DFT results

delafossite AgAlO2 (space group R-3m) by HSE06+BSE → n_BSE(589 nm) 2.476
tetragonal GaAcSrO4 (space group I4mm, tetragonal) by PBEsol → lowest ω_opt(Γ) (< 0 if imaginary) 93.96 cm-1, relative permittivity εr (electronic contribution, averaged over directions) 4.482, static refractive index n(0) averaged over directions 2.117, refractive index difference ne − no 0.014
tetragonal TlMnTi2 (space group P4/mmm, tetragonal) by PBEsol (remark: doubtful: it relaxed to a cell whose proportions differ from the given one's by over 8%) → computed energy band gap 0.00 eV
Fr4Au4Se3S (space group Imm2), at 4.5 GPa by HSE06 → computed direct band gap 2.788 eV
orthorhombic MgSiSb2 (space group Pna2_1, orthorhombic) by PBEsol → atomic volume 29.9 Å³/atom
cubic CuCo7 (space group Fm-3m, cubic) by PBEsol → spin polarisation near the Fermi level -73.57 %, Voigt–Reuss–Hill shear modulus 110.0 GPa, VRH Young's modulus 285.9 GPa, c11 321.2 GPa, c12 196.1 GPa, c44 160.4 GPa
hexagonal TiSi2C3 (space group P6_3mc, hexagonal) by LDA (remark: doubtful: it includes the strain energy of another functional's geometry) → enthalpy of formation -0.11 eV per atom
orthorhombic SnInNi2 (space group Cmcm, orthorhombic) by MACE-MPA-0 (machine-learned potential) → atomic volume 15.9 Å³/atom